Simulation summary

At the r2SCAN meta-GGA level, CdZn2Te3 [P3m1] (+2% uniaxial strain along [1-100]) shows a hole mass (harmonic mean over directions) of 0.241 m_e, an energy relative to the unstrained cell of 2.083 meV/atom and a uniaxial stress, positive in tension of 1.091 GPa.
At the SCAN level, a 2D sheet of TiPt2S2Se4 (+2% uniaxial strain along a shortest lattice vector) shows a hole mass (harmonic mean over directions) of 0.409 m_e.
At the r2SCAN meta-GGA level, KSrCO3F [P-6m2] (+4.5% uniaxial strain along [0001]) (remark: doubtful) shows a hole mass (harmonic mean over directions) of 1.936 m_e.
At the DFT-LDA level, Ca2HfZrO6 [P4/mmm, No. 123] (remark: doubtful) shows a hole mass (harmonic mean over directions) of 1.228 m_e.
At the r2SCAN meta-GGA level, YLuAl2O6 [P-3m1, No. 164] shows a hole mass (harmonic mean over directions) of 1.274 m_e.
At the r2SCAN meta-GGA level, CsAsBr4 [Cmmm, No. 65] (remark: doubtful) shows a hole mass (harmonic mean over directions) of 1.534 m_e.
According to PBE+D3(BJ), WSSe [P-3m1, No. 164] (+2% uniaxial strain along [11-20]) has a hole mass (harmonic mean over directions) of 0.709 m_e, an energy relative to the unstrained cell of 4.632 meV/atom and a uniaxial stress, positive in tension of 3.966 GPa.
According to r2SCAN meta-GGA, ScCu2InO4 [C2/m, No. 12] (+1% biaxial strain in the (010) plane) (remark: doubtful) has a hole mass (harmonic mean over directions) of 3.806 m_e.
At the PW91 level, BaSrZr2O6 [Amm2] shows a hole mass (harmonic mean over directions) of 1.296 m_e.
At the GLLB-SC level, Ga2AlN3 [P3m1] (+6.75% shear strain between [1-100] and [0001]) shows a hole mass (harmonic mean over directions) of 0.533 m_e.
At the DFT (PBE) level, Li2TaOF5 [P3_1, No. 144] shows a hole mass (harmonic mean over directions) of 3.335 m_e.
At the rev-vdW-DF2 level, Sn5Ge3O8 [Cm, No. 8] (at 0.5 GPa) shows a hole mass (harmonic mean over directions) of 1.731 m_e.
According to DFT (PBEsol), Mg5HgSTe2Se3 [Cm] (+1.2% biaxial strain in the (100) plane) has a hole mass (harmonic mean over directions) of 0.405 m_e, an energy relative to the unstrained cell of 1.370 meV/atom and a mean in-plane stress, positive in tension of 0.663 GPa.
According to DFT-LDA, Ga4AlAs5 [I-4m2, No. 119] has a hole mass (harmonic mean over directions) of 0.104 m_e, a shear modulus (Hill average) of 45.26 GPa, a Young's modulus (Hill average) of 112.7 GPa, a Poisson's ratio (Hill average) of 0.245 and a Vickers hardness (empirical estimate) of 6.834 GPa.
According to mBJ, InGa3Al2N6 [Cm] (+1% biaxial strain in the (001) plane) (remark: doubtful) has a hole mass (harmonic mean over directions) of 0.828 m_e.
At the DFT (PBEsol) level, a 2D sheet of Bi4Sb2Se9 shows a hole mass (harmonic mean over directions) of 0.732 m_e.
At the revTPSS level, SnHfSi2O8 [P3m1] shows a hole mass (harmonic mean over directions) of 2.198 m_e.
According to WC, Li2PbHfSe4 [Pmm2, No. 25] (remark: doubtful) has a hole mass (harmonic mean over directions) of 0.459 m_e.
According to DFT (PBEsol), InGaAl4N6 [Cm, No. 8] (remark: doubtful) has a hole mass (harmonic mean over directions) of 0.702 m_e.
At the r2SCAN meta-GGA level, rhombohedral Al4C3 [R-3m] (+3% biaxial strain in the (0001) plane, other dimensions held) shows a hole mass (harmonic mean over directions) of 0.706 m_e, an energy relative to the unstrained cell of 27.20 meV/atom and a mean in-plane stress, positive in tension of 12.12 GPa.
According to DFT-LDA, MgZnGe2O6 [R3, No. 146] (-2.4% uniaxial strain along [11-20]) (remark: doubtful) has a hole mass (harmonic mean over directions) of 2.101 m_e.
At the DFT (PBEsol) level, Hf3TiO8 [P-4m2, No. 115] (at 12 GPa) (remark: doubtful) shows a hole mass (harmonic mean over directions) of 1.098 m_e.
At the DFT (PBE) level, Cd4SSeTe2 [Pm, No. 6] (remark: doubtful) shows a hole mass (harmonic mean over directions) of 0.462 m_e.
According to DFT (PBE), SnSiO4 [Cc, No. 9] (-1.5% uniaxial strain along [100], other dimensions held) (remark: doubtful) has a hole mass (harmonic mean over directions) of 5.491 m_e.